At the DFT (r2SCAN) level, CoMn5LiP4 in Amm2 shows a minimum cobalt–phosphorus bond distance d_min of 2.20 Å, a minimum manganese–phosphorus bond distance d_min of 2.27 Å and a minimum lithium–phosphorus bond distance d_min of 2.65 Å. At the r2SCAN+U level, BiCrTaO6 in Cmm2 shows a minimum tantalum–oxygen bond distance d_min of 1.89 Å, a minimum chromium–oxygen bond distance d_min of 1.97 Å and a minimum bismuth–oxygen bond distance d_min of 2.12 Å. At the DFT (r2SCAN) level, Co6Be5Ge in Cmmm shows a minimum cobalt–beryllium bond distance d_min of 2.22 Å and a minimum cobalt–germanium bond distance d_min of 2.31 Å. According to r2SCAN+U, Ta2TiMg2O8 in C2/c has a minimum tantalum–oxygen bond distance d_min of 1.83 Å, a minimum magnesium–oxygen bond distance d_min of 1.98 Å and a minimum titanium–oxygen bond distance d_min of 2.16 Å.